Computed values

[PBEsol] K3Mo2O7I (P63/mmc): static relative permittivity = 11.8